DFT results

Q: What does PBEsol give for a neutral Cu interstitial in InGa5Al2N8 (P3m1) (48-atom cell) (remark: doubtful)?
A: The net spin magnetization integrated over the cell is 0.124 μ_B and the highest spin moment of any atom is 0.010 μ_B.

Task: estimate the HISS+SOC result for the (110) surface of LaYSc2O6 (Pmn21) (9.3 Å film).
Answer: electron affinity (EA) 1.1 eV

Task: estimate the r2SCAN result for Y3CoAl3Sn2 (P-62m).
Answer: length of lattice vector a 7.208 Å, c 4.269 Å, density 5.567 g/cm³, average nearest-neighbor distance 2.744 Å and shortest interatomic distance 2.643 Å

Q: What does PET-OMat-S (machine-learned potential) give for ordered Mg₀.₆Zn₀.₄ (Immm) (remark: without LO-TO splitting)?
A: The ω_max(Γ) is 275 cm⁻¹.

Task: estimate the r²SCAN+D3(BJ)-ATM result for a neutral La-on-Sr antisite (site 1 of 2) in Sr2LaInTe4 (P2/m) (32-atom cell) (remark: doubtful).
Answer: net spin magnetization integrated over the cell 0.332 μ_B and highest spin moment of any atom 0.031 μ_B

Q: What does SevenNet-l3i5 (machine-learned potential) give for Zr₂NiGeSi (C2/m)?
A: The modulus of rigidity (Hill average) is 66.19 GPa, the isotropic Young's modulus in the Voigt–Reuss–Hill (VRH) scheme is 173.1 GPa, the highest zone-center phonon frequency of the computed cell is 386.8 cm⁻¹, the Voigt-Reuss-Hill Poisson ratio ν_VRH is 0.307, the longitudinal sound speed in the polycrystalline material is 5.894 km s⁻¹ and the speed of sound (shear waves, polycrystal) is 3.109 km s⁻¹.

Q: What does HISS+SOC give for the In₂Ga₂PSb₃ (112̄0) surface (P3m1) (thickness t = 4.3 Å)?
A: The theoretical energy gap is 2.1 eV.

Task: estimate the PBEsol result for the Sr₂Au₂Bi (1 1 0) surface (Cmmm) (thickness t = 4.5 Å).
Answer: theoretical energy gap 0.0 eV

Q: What does rVV10 give for the point defect Nb(V) (next to 1 S and 5 Se) in Mo₂V₂S₅Se₃ (Pm) (substituted fraction x = 1/4)?
A: The substitutional energy is -0.3 eV.

Q: What does HSE06 give for 9R perovskite BaSiO₃?
A: The theoretical energy gap is 5.4 eV.

Task: estimate the HSE06 result for YSn (P2₁/m).
Answer: volume per atom 27 A^3/atom

Task: estimate the PET-OMat-S (machine-learned potential) result for the neutral point defect V(Ti) in LaTi₂Ir₂ (I4/mmm) (supercell size: 25 atoms, reference: pure elements).
Answer: ΔEf 2.6 eV

Task: estimate the r²SCAN+SOC result for Ba₇ZrCa₄Au₄ (Imm2) (two solute atoms far from each other).
Answer: average DOS within approximately ±0.4 eV of the Fermi level 0.970 states/eV per atom

Task: estimate the HSE06+D3 result for a nanosheet of Hf₂SnSSe₅ (Cm) (1-layer).
Answer: average nearest-neighbor distance 2.614 Å, geometric thickness (center to center of the outermost atoms) 3.160 Å, length of lattice vector a 6.521 Å and unit cell dimension b 11.23 Å

Task: estimate the PBEsol result for Ta₄AuSiC₂ (P6̄m2) (remark: without LO-TO splitting).
Answer: ω_max(Γ) 669 cm⁻¹

Task: estimate the HSE06 result for ordered In₀.₆Ga₀.₄Sb (F222).
Answer: theoretical largest energy gap near the Fermi level 0.299 eV and theoretical electronic gap between occupied and empty levels 0.299 eV